CrCo4Ga3 (space group P4/mmm), Sn substituting for Ga (14-fold site), 16.7% Sn by PBEsol → density of electronic states g(E) within roughly 0.4 eV on either side of the Fermi level 0.699 states/eV per atom, M_tot per cell 7.767 μB, largest single-site spin moment (m_max) 1.525 μB
ordered Hf₀.₅Ti₁.₅Al (space group P3̄m1, no. 164), substitutional Nb impurity at the Hf site, 1 in 6 by r²SCAN+SOC → density of electronic states g(E) within roughly 0.4 eV on either side of the Fermi level 0.903 states/eV per atom
B2 Mn1 (space group P6/mmm, no. 191) by LDA → density of electronic states g(E) within roughly 0.4 eV on either side of the Fermi level 0.302 states/eV per atom, largest single-site spin moment (m_max) 2.099 μB [observed: ordered moment 2.6 μB (for Mn, 77 K)]
Ag2 La2 Sn3 (space group P2₁/m, no. 11), neutral La vacancy defect (12-fold site), 28-atom cell by r2SCAN → density of electronic states g(E) within roughly 0.4 eV on either side of the Fermi level 0.354 states/eV per atom
Ga1 Rh5 S8 (space group I4̄m2, no. 119), neutral Rh vacancy defect (6-fold site), 28-atom cell by r2SCAN → density of electronic states g(E) within roughly 0.4 eV on either side of the Fermi level 0.416 states/eV per atom
C4 Si2 Ti5 W1 (space group P3m1, no. 156), substitutional Bi impurity at the Si site (next to 6 Ti), 1 in 8 by PBEsol → density of electronic states g(E) within roughly 0.4 eV on either side of the Fermi level 0.318 states/eV per atom
Ir1 La8 Pt2 Ru1 (space group P2/m, no. 10), neutral La vacancy defect (next to 1 Ir and 2 Pt), 24-atom cell by optB88-vdW → density of electronic states g(E) within roughly 0.4 eV on either side of the Fermi level 0.942 states/eV per atom
Ca3 Zn1 (space group Cmcm, no. 63) by AM05 → density of electronic states g(E) within roughly 0.4 eV on either side of the Fermi level 1.098 states/eV per atom
C1 Hf4 N1 (space group I4₁md, no. 109) by LDA → density of electronic states g(E) within roughly 0.4 eV on either side of the Fermi level 0.506 states/eV per atom
Ga1 Rh7 (space group Fm3̄m, no. 225), substitutional Zn impurity at the Ga site, 1 in 4 by HSE06 → density of electronic states g(E) within roughly 0.4 eV on either side of the Fermi level 0.653 states/eV per atom
Ir1 Pt4 Rh5 (space group P4/mmm, no. 123) by HSE06 → density of electronic states g(E) within roughly 0.4 eV on either side of the Fermi level 0.952 states/eV per atom
In1 Pd3 Ti2 (space group P3̄m1, no. 164), substitutional Ni impurity at the Pd site (next to 1 In, 6 Pd and 7 Ti), 1 in 18 by r2SCAN → density of electronic states g(E) within roughly 0.4 eV on either side of the Fermi level 0.827 states/eV per atom
Ca2 Ge4 Pt3 Ta1 (space group C222, no. 21), substitutional Al impurity at the Ge site (site 3 of 3), 1 in 12 by optB88-vdW → density of electronic states g(E) within roughly 0.4 eV on either side of the Fermi level 0.458 states/eV per atom
Nb2Pd9Sb (space group P4/mmm), neutral Sb-on-Pd antisite (site 1 of 4), 24-atom cell by r²SCAN+SOC → density of electronic states g(E) within roughly 0.4 eV on either side of the Fermi level 0.622 states/eV per atom
6R-TaSe2 (space group R3m), Te substituting for Se (site 1 of 4), 1 in 16 by MS1 (remark: doubtful: the cells may differ in a second way, such as a distortion that only some of them made, so their differences needn't come from the stated change) → density of electronic states g(E) within roughly 0.4 eV on either side of the Fermi level 0.510 states/eV per atom
Ru5 Si3 (space group P6₃/mcm, no. 193), neutral Ru-on-Si antisite defect, 32-atom cell by PBEsol → density of electronic states g(E) within roughly 0.4 eV on either side of the Fermi level 0.762 states/eV per atom
Ag2 Ba1 In1 Mg1 (space group I4̄m2, no. 119), substitutional Sr impurity at the Ba site, 1 in 5 by r²SCAN+SOC → density of electronic states g(E) within roughly 0.4 eV on either side of the Fermi level 0.539 states/eV per atom
PtBiSb (space group P213), neutral Sb-on-Bi antisite, 24-atom cell by TM → density of electronic states g(E) within roughly 0.4 eV on either side of the Fermi level 0.275 states/eV per atom
As2 Ga1 Se3 Y6 (space group C2/m, no. 12), neutral C interstitial, 36-atom cell by v2-sregTM → density of electronic states g(E) within roughly 0.4 eV on either side of the Fermi level 0.282 states/eV per atom
Mg3Y2Co2 (space group Cmmm) by r²SCAN+rVV10 → density of electronic states g(E) within roughly 0.4 eV on either side of the Fermi level 0.766 states/eV per atom
Cd1 Ga6 In2 Sr3 Zn3 (space group C2, no. 5) by SOGGA11 → density of electronic states g(E) within roughly 0.4 eV on either side of the Fermi level 0.322 states/eV per atom
Co2 Fe5 Ni1 Pd2 (space group P4/mmm, no. 123), substitutional Cr impurity at the Fe site (next to 4 Co, 4 Fe and 4 Pd), 10% Cr by r2SCAN (remark: doubtful: it relaxed to a cell whose proportions differ from the given one's by over 8%) → density of electronic states g(E) within roughly 0.4 eV on either side of the Fermi level 0.668 states/eV per atom, spin polarization P close to the Fermi level -36.48 %, M_tot per cell 40.63 μB, largest single-site spin moment (m_max) 3.256 μB
Ag1 Ga1 Pd1 Pt1 (space group P4mm, no. 99), neutral Pt-on-Pd antisite defect, 32-atom cell by MS-PBEl → density of electronic states g(E) within roughly 0.4 eV on either side of the Fermi level 0.258 states/eV per atom
Cu2Al5 (space group R-3m), Ga substituting for Al (next to 12 Al), 1 in 35 by HSE06 → density of electronic states g(E) within roughly 0.4 eV on either side of the Fermi level 0.291 states/eV per atom